Calculated properties

We ran DFT-r2SCAN on CaCuScSe3 (space group Cmcm) and found that its quadrupole coupling size (Cu) is 5.24 MHz, its highest NQR line (Cu) is 2.63 MHz, its field gradient Vzz (Sc) is 1.00 ×10²¹ V/m², its field gradient's asymmetry (Sc) is 0.07, its quadrupole coupling size (Sc) is 5.33 MHz and its highest NQR line (Sc) is 1.14 MHz.